| formula | symmetry | theory | shear modulus [GPa] | Young's modulus [GPa] |
|---|---|---|---|---|
| rhombohedral ZnAl2Si4P2S | No. 160 | r2SCAN | 53 | 132 |
| tetragonal TiGe2O6 | No. 136 | r2SCAN+U | 138 | 348 |
| orthorhombic Hf2Ta6MoSn3 | No. 66 | r2SCAN | 42 | 116 |
| filled skutterudite YFe4P12 | - | r2SCAN | 127 | 303 |
| tetragonal molybdenum monocarbide | No. 109 | r2SCAN | 258 | 627 |
| tetragonal Tm3As2S3 | No. 139 | r2SCAN | 54 | 134 |
| monoclinic bismuth dioxide | No. 15 | r2SCAN | 46 | 115 |
| Al2CO | Pna21 | r2SCAN | 92 | 233 |
| orthorhombic Ag2Ti2O2(AsO4)(PO4) | No. 33 | r2SCAN+rVV10 | 44 | 110 |
| Zn2Al7Zr21N33 | Cm | r2SCAN | 135 | 336 |
| orthorhombic HfZr2Pd | No. 63 | r2SCAN | 36 | 97 |
| hexagonal PrNiPbH2 | No. 194 | r2SCAN | 49 | 124 |
| trigonal PtSnS4 | No. 164 | r2SCAN+rVV10 | 27 | 67 |
| monoclinic Mg16Ni21O40 | No. 12 | r2SCAN+U | 111 | 276 |
| monoclinic Li4MoO5 | No. 15 | r2SCAN+U | 75 | 179 |
| trigonal Sc3Al17N17 | No. 156 | r2SCAN | 109 | 271 |
| triclinic NaVMoO6 | No. 1 | r2SCAN+rVV10 | 41 | 104 |
| TaIr | P4/mmm | PBEsol | 123 | 325 |
| monoclinic Sc4SbSeBr4 | No. 13 | r2SCAN | 11 | 29 |
| monoclinic Cs2BaGeCl6 | No. 8 | r2SCAN | 8 | 20 |
| tetragonal Lu3Sc4MgIr8 | No. 123 | r2SCAN | 81 | 209 |
| tetragonal disilicon carbide | No. 138 | r2SCAN | 105 | 256 |
| cubic Zr2W2O7 | No. 227 | r2SCAN+U | 94 | 248 |
| rhombohedral Mn2Ni8Ga3Al2Si | No. 166 | r2SCAN | 53 | 145 |
| hexagonal Ag2O | P-3m1 | r2SCAN+rVV10 | 26 | 73 |
| orthorhombic Fe2CoNi | No. 47 | r2SCAN | 66 | 177 |
| BaMgPdPtO6 | P-31m | r2SCAN | 35 | 94 |
| cubic Cd2Re2O7 | No. 227 | r2SCAN | 90 | 230 |
| orthorhombic LaSiAsP2 | No. 33 | r2SCAN | 42 | 103 |
| monoclinic Na2CaNb3N6 | No. 12 | PBEsol | 122 | 294 |
| orthorhombic CaLaAlSi2 | No. 62 | PBEsol | 50 | 121 |
| rhombohedral Zn3GaAl3 | No. 148 | r2SCAN | 28 | 75 |